- Cd₄Zn₄SeO₇ in R3m, #160, distant dopant pair: r²SCAN+D3(BJ)-ATM (remark: doubtful: it includes the strain energy of another functional's geometry) defect pairing energy (negative when pairing is favourable) -0.970 eV
- CoIn₂(100) surface in Fddd, #70, 3.9-Å-thick slab: DFT-HSE06 (remark: doubtful) spin polarization near EF 10.70 %
- Sn₃Si₄C₃ in P1, #1, neutral missing C atom (site 3 of 3), supercell of 30 atoms: DFT-r2SCAN density of states within about 0.4 eV of the Fermi energy 0.181 states/eV per atom
- Hf₂MnIr in Fm3̄m, #225, Co-for-Ir substitution, 1 out of 8: DFT-HSE06 (remark: doubtful: it includes the strain energy of another functional's geometry) energy of substitution 1.79 eV
- HfWO₄(110) surface in I4₁md, #109, 4.8-Å-thick slab: DFT-HSE06 (remark: doubtful: it includes the strain energy of another functional's geometry) surface energy 1.23 J/m2
- thortveitite (Sc2Si2O7) in C2/m: HSE12s computed largest energy gap near the Fermi level 6.951 eV, computed energy of the lowest unoccupied state relative to the highest occupied state 6.951 eV
- CdHg₂Zn₂Se₅(010) surface in Imm2, #44, 6.3-Å-thick slab: DFT (LDA) E_vac − E_CBM 4.36 eV
- Cd₄S₃Te in Cm, #8: DFT-r2SCAN formation energy -0.70 eV per atom
- Sc₆Te₂Se in C2/m, #12: DFT-HSE06 (remark: doubtful: it includes the strain energy of another functional's geometry) formation energy -1.01 eV per atom
- TiTa2NbC4 in P4/mmm, (110) surface, 4.4 Å film: DFT-HSE06 workfunction 3.33 eV
- MoPd₁₂(001) surface in Im3̄, #204, 11.0-Å-thick slab: DFT-HSE06 density of states within about 0.2 eV of the Fermi energy 0.450 states/eV per atom
- SnGe₁₁ in Pm, #6, Sb-for-Ge substitution (site 1 of 11), 1 out of 44: WC (remark: doubtful: it includes the strain energy of another functional's geometry) energy of substitution 0.49 eV
- ScAlGe(100) surface in P4/nmm, #129, 3.9-Å-thick slab: DFT-r2SCAN surface energy 1.27 J/m2
- Ir₂NiO₆(001) surface in P4₂/mnm, #136, 18.5-Å-thick slab: DFT-HSE06 (remark: doubtful) workfunction 5.39 eV
- ullmannite-type IrSbSe(001) surface in P2₁3, #198, 9.3-Å-thick slab: DFT-r2SCAN IP 5.00 eV
- TaMo3Se8 in P-6m2: DFT-r2SCAN (remark: doubtful: it includes the strain energy of another functional's geometry) formation energy -0.79 eV per atom
- Ba₃Sr₂Ca(100) surface in Cmmm, #65, 16.6-Å-thick slab: DFT-r2SCAN workfunction 2.45 eV
- VPdTe₄, Bi-for-vanadium substitution in a sheet, 1 out of 6: DFT-PBEsol energy of substitution 0.91 eV
- HfS₂ in R3̄m, #166, 2D slab, number of layers: 2: MGGAC IP 7.11 eV
- calcite-type FeBO₃, neutral missing O atom, 40-atom cell, μi = μi(pure element): DFT-PBEsol (remark: doubtful) formation energy 3.77 eV
- MgTiPd14 in P4/mmm, neutral Pd vacancy (site 1 of 5), 32-atom cell: DFT-PBEsol density of states within about 0.4 eV of the Fermi energy 1.077 states/eV per atom
- Al2C in P-3m1, (11-20) surface, 6.2 Å film: DFT-PBEsol workfunction 4.49 eV
- Cu₈Se(100) surface in I4/mmm, #139, 15.6-Å-thick slab: optPBE-vdW (remark: doubtful: the cells may differ in a second way, such as a distortion that only some of them made, so their differences needn't come from the stated change) workfunction 5.12 eV
- Tl3BS3 in P21/m, Al substituting for B, 1 in 4: DFT-r2SCAN (remark: doubtful: it includes the strain energy of another functional's geometry) energy of substitution -0.92 eV
- Ti₄Hf₃C₃N₄ in I4mm, #107, O-for-N substitution (site 2 of 4), 25% O-doped: DFT-r2SCAN unit-cell edge length a 3.139 Å, unit-cell parameter c 30.88 Å, average nearest-neighbor distance at the 6-coordinate dopant site 2.256 Å, volume change per atom 0.198 %
- Ga2Te5 in I4/m, Pb substituting for Ga, 1 in 16: PET-OMat-S (machine-learned potential) energy of substitution 0.76 eV
- LaIr2SnSb in Cmme, In substituting for Sn, 1 in 6: r²SCAN+SOC (remark: doubtful: it includes the strain energy of another functional's geometry) energy of substitution 0.24 eV
- Pb2CdSe3 in P-3m1, (10-10) surface, 10.9 Å film: HSE12 computed Eg 1.59 eV
- Hf₃Zr₂CN₄ in I4mm, #107, Si-for-C substitution, 1 out of 5: DFT-HSE06 energy of substitution 4.15 eV
- V₃W₃N₄ in P4mm, #99, neutral missing vanadium atom (site 2 of 3), supercell of 40 atoms: DFT-r2SCAN average outward movement of the atoms coordinating the defect site 0.056 Å, largest displacement magnitude among host-lattice atoms 0.105 Å
- Ca2SnO4 in Pbam: DFT-PBEsol formation energy -2.61 eV per atom
- AuBi2Te in R-3m, neutral Au-on-Bi antisite, 28-atom cell: DFT-PBEsol (remark: doubtful: it relaxed to a cell whose proportions differ from the given one's by over 8%) density of states within about 0.4 eV of the Fermi energy 0.523 states/eV per atom